Computed values

compound  space group  system  method  result
K3Sc3UTe8  R-3m  -  r2SCAN+rVV10  abs(m_spin) on U (SOC) 2.06 Bohr magnetons; total spin magnetic moment with spin-orbit coupling 1.92 μB per formula unit
Co3Ge4  C2/m  -  r²SCAN  shear modulus G 67.2 GPa; Young's modulus E 172 GPa; transverse contraction ratio 0.28; crystal density 7.90 g/cm3; bulk modulus of elasticity 131 GPa; universal anisotropy index A^U 0.90
antifluorite sodium polonide  -  -  r2SCAN+rVV10  calculated minimum direct energy gap 1.79 eV; calculated electronic band gap Eg with SOC included 1.13 eV
Ba4SbAsO  Cmcm  -  r2SCAN+rVV10  formation energy -1.80 eV atom⁻¹
NbWTe4  Cm  -  r2SCAN+rVV10  interband part of Im ε(ω) at a photon energy of 3 eV 12; interband part of Im ε(ω) at a photon energy of 5 eV 12
PbMgCdF₆  P3̄1c  -  r²SCAN  energy separation between the two highest valence bands 0.42 eV
ordered SrSn₀.₅Ge₀.₅Se₂  P2/m  119Sn Mössbauer spectroscopy  r2SCAN+rVV10  isomer shift at Sn nuclei (CaSnO₃ or SnO₂ standard) 4.03 mm/s; quadrupole splitting ΔEQ of Sn -0.05 mm/s; electric field gradient (EFG) Vzz at tin nuclei 0.61 ×10²¹ V/m²; EFG asymmetry (Sn) 0.09
C₁₈H₁₆Cl₄N₂O₂  P1̄  -  r2SCAN+rVV10  calculated minimum direct energy gap 1.90 eV
Mg₂Au₈In  Immm  -  r²SCAN  reflectance at 450 nm 68 %; reflectance at 550 nm 75 %; reflectance at 633 nm 78 %; reflectance at 650 nm 78 %
Tm₂Zn₁₇  R3̄m  -  r²SCAN  5d-projected local density of states at the Fermi level per eV per thulium atom 0.65; 3d-projected local density of states at the Fermi level per eV per zinc atom 0.006
C28H20Cl6N4  P-1  -  r2SCAN+rVV10  mean C Bader volume 9.9 Å3; mean H Bader volume 6.2 Å3; mean N Bader volume 15.4 Å3; mean Cl Bader volume 30.7 Å3
Be₃Mn₄Ge₃O₁₂Se  P4̄3n  -  r2SCAN+U  mean net atomic charge of Be from Bader analysis 1.77 e; mean net atomic charge of Mn from Bader analysis 1.45 e; mean net atomic charge of Ge from Bader analysis 2.48 e; mean net atomic charge of O from Bader analysis -1.44 e; mean net atomic charge of Se from Bader analysis -1.21 e